{"formula": "ordered Si0.5Ge2.5N4", "sg": "#6", "case": "+0.75% equibiaxial strain in (010)", "xc": "DFT (r2SCAN)", "electron effective mass [electron masses]": 0.28}
{"formula": "AlBP2", "sg": "#156", "xc": "DFT (r2SCAN)", "lowest optical phonon at the zone centre (negative if imaginary) [cm⁻¹]": 138.7}
{"formula": "BaFe2TiO6", "sg": "R3", "xc": "PET-OMat-S (machine-learned potential)", "volume [Å³ per atom]": 12}
{"formula": "GeHfO7Sc2", "sg": "#8", "xc": "B3LYP", "computed band gap [eV]": 6.5}